Simulation summary

## tetragonal AgAuGa2Se4 (No. 82), +1.5% uniaxial strain along [100]
DFT-HSE06 results
volume: 24.9 Å³/atom

## rhombohedral PtPd2Te3Se3 (No. 146)
rev-vdW-DF2 results
volume: 22.3 Å³/atom

## tetragonal Ga3N2As (No. 119)
DFT (LDA) results
volume: 14.3 Å³/atom

## rhombohedral Ga3AlBN5 (No. 160)
DFT (LDA) results
volume: 10.0 Å³/atom